First-principles data

Crystal & System & Theory & Remark & Result \\
\hline
a-In–Ga–Zn–O with cation ratio In:Ga:Zn = 2:1:2 & O atom (bonded to 2 In and 2 Zn; 3.43 Å from the defect) at an O vacancy with one H 2.9 Å away (charge -1; as H on metal; the missing O was bonded to 2 Ga and 1 Zn; the metals nearest to the vacant site are In at 2.1 Å, In at 2.1 Å, Zn at 2.2 Å, Zn at 3.3 Å and Ga at 3.4 Å) & LAK on r²SCAN geometries & such values missed their lab check; a learned potential made the glass; it may ionize in a larger cell; metals trap two of the electrons, and in HSE06 such forms are almost never as stable as charge +1; includes a lasting rearrangement of the glass & ¹⁷O QCC (C_Q) -2.27 MHz \\
a-InZnO (In:Zn = 5:1) & O atom (bonded to 3 In; to 4 In without the defect; 2.92 Å from the defect) at an O vacancy (charge +2; the missing O was bonded to 3 In; nearest metals In at 2.3 Å, In at 2.5 Å, In at 3.2 Å, In at 3.6 Å and In at 3.7 Å) & HSE06 on r²SCAN geometries & such values missed their lab check; a learned potential made the glass; includes a lasting rearrangement of the glass & ¹⁷O QCC (C_Q) 4.14 MHz \\
a-GaZnO (Ga:Zn = 1:1) & O atom (bonded to 1 Ga and 2 Zn; 3.34 Å from the defect) (the higher in coupling of 2 such) at an O vacancy (charge 0; the missing O was bonded to 1 Ga and 3 Zn; nearest metals Zn at 1.5 Å, Zn at 1.6 Å, Zn at 1.9 Å, Ga at 1.9 Å and Zn at 3.7 Å) & DFT-r2SCAN & such values missed their lab check; a learned potential made the glass & ¹⁷O QCC (C_Q) 5.41 MHz; quadrupolar asymmetry parameter η$_Q$ 0.29 \\
a-InGaO (In:Ga = 1:2) & O atom (bonded to 2 In and 1 Ga at 1.78 to 2.12 Å), undefected host, quenched structure no. 8 & HSE06 on r²SCAN geometries & such values missed their lab check; a learned potential made the glass & ¹⁷O QCC (C_Q) 5.86 MHz \\
amorphous In-Ga-Zn oxide (In:Ga:Zn = 1:3:6) & O atom (bonded to 1 In, 1 Ga and 2 Zn at 1.99 to 2.11 Å), defect-free, quenched sample 6 & DFT-r2SCAN & such values missed their lab check; a learned potential made the glass & ¹⁷O QCC (C_Q) 2.56 MHz; quadrupolar asymmetry parameter η$_Q$ 0.23 \\
Ga$_2$O$_3$ in the amorphous state & O atom (bonded to 3 Ga; 3.29 Å from the defect) at interstitial H (charge -1; as H on metal; nearest metals Ga at 1.6 Å, Ga at 1.8 Å, Ga at 3.3 Å, Ga at 3.3 Å and Ga at 3.4 Å) & HSE06 on r²SCAN geometries & such values missed their lab check; a learned potential made the glass; usually not the lowest form at this charge & ¹⁷O QCC (C_Q) 4.47 MHz \\
amorphous In-Ga-Zn oxide (In:Ga:Zn = 3:2:1) & O atom (bonded to 2 In and 1 Ga; 3.86 Å from the defect) at interstitial H (charge -1; as H on metal; nearest metals Zn at 1.7 Å, In at 2.0 Å, Ga at 3.0 Å, In at 3.3 Å and Zn at 3.4 Å) & LAK on r²SCAN geometries & such values missed their lab check; a learned potential made the glass; usually not the lowest form at this charge; includes a lasting rearrangement of the glass & ¹⁷O QCC (C_Q) 4.47 MHz \\
a-InZnO (In:Zn = 2:1) & O atom (bonded to 2 In and 2 Zn at 1.89 to 2.19 Å), undefected host, quenched structure no. 5 & HSE06 on r²SCAN geometries & such values missed their lab check; a learned potential made the glass & ¹⁷O QCC (C_Q) 2.28 MHz \\
a-In–Ga–Zn–O with cation ratio In:Ga:Zn = 1:2:1 & O atom (bonded to 1 In, 1 Ga and 1 Zn at 1.80 to 2.07 Å), undefected host, quenched structure no. 5 & HSE06 on r²SCAN geometries & such values missed their lab check; a learned potential made the glass & ¹⁷O QCC (C_Q) -5.38 MHz \\
a-In–Ga–Zn–O with cation ratio In:Ga:Zn = 1:3:2 & O atom (bonded to 2 Ga and 1 Zn; 2.55 Å from the defect) (the lower in coupling of 2 such) at interstitial H (charge -1; as H on metal; nearest metals Ga at 1.8 Å, In at 2.1 Å, Ga at 2.5 Å, Zn at 2.6 Å and Ga at 2.6 Å) & DFT-r2SCAN & such values missed their lab check; a learned potential made the glass; usually not the lowest form at this charge & ¹⁷O QCC (C_Q) 5.58 MHz; quadrupolar asymmetry parameter η$_Q$ 0.36 \\
amorphous In-Ga-Zn oxide (In:Ga:Zn = 10:1:1) & O atom (bonded to 4 In at 2.14 to 2.43 Å), defect-free, quenched sample 6 & HSE06 on r²SCAN geometries & such values missed their lab check; a learned potential made the glass; the sign means little, as η is near 1 & ¹⁷O QCC (C_Q) -3.28 MHz \\
a-GaZnO (Ga:Zn = 5:1) & O atom (bonded to 3 Ga; 2.90 Å from the defect) at an O vacancy holding one H (charge -1; as H on metal; the missing O was bonded to 3 Ga; nearest metals Ga at 1.8 Å, Ga at 1.8 Å, Ga at 1.9 Å, Zn at 3.6 Å and Ga at 3.6 Å) & LAK on r²SCAN geometries & such values missed their lab check; a learned potential made the glass; metals trap two of the electrons & ¹⁷O QCC (C_Q) 5.85 MHz \\
amorphous In-Ga-Zn oxide (In:Ga:Zn = 5:1:3) & O atom (bonded to 1 In and 3 Zn; 3.92 Å from the defect) at interstitial H (charge -1; as a hydroxyl; nearest metals Zn at 2.6 Å, In at 2.6 Å, Ga at 2.6 Å, Zn at 2.6 Å and Ga at 2.7 Å) & LAK on r²SCAN geometries & such values missed their lab check; a learned potential made the glass; it may ionize in a larger cell; metals trap two of the electrons, and in HSE06 such forms are almost never as stable as charge +1; includes a lasting rearrangement of the glass & ¹⁷O QCC (C_Q) 2.92 MHz \\
a-In–Ga–Zn–O with cation ratio In:Ga:Zn = 5:1:6 & O atom (bonded to 1 In, 1 Ga and 2 Zn; 3.44 Å from the defect) at interstitial H (charge +1; as a hydroxyl; nearest metals In at 2.6 Å, Zn at 2.7 Å, In at 2.8 Å, In at 2.8 Å and Ga at 2.9 Å) & HSE06 on r²SCAN geometries & such values missed their lab check; a learned potential made the glass & ¹⁷O QCC (C_Q) -1.77 MHz \\
amorphous In-Ga-Zn oxide (In:Ga:Zn = 4:1:1) & O atom (bonded to 3 In and 1 Ga; 3.80 Å from the defect) at interstitial H (charge +1; as a hydroxyl; nearest metals In at 2.7 Å, Zn at 2.7 Å, Zn at 2.8 Å, In at 2.8 Å and In at 2.9 Å) & DFT-r2SCAN & such values missed their lab check; a learned potential made the glass & ¹⁷O QCC (C_Q) -2.96 MHz; quadrupolar asymmetry parameter η$_Q$ 0.25 \\
a-InGaO (In:Ga = 3:1) & O atom (bonded to 2 In and 1 Ga at 1.90 to 2.07 Å), undefected host, quenched structure no. 8 & DFT-r2SCAN & such values missed their lab check; a learned potential made the glass & ¹⁷O QCC (C_Q) 4.40 MHz; quadrupolar asymmetry parameter η$_Q$ 0.35 \\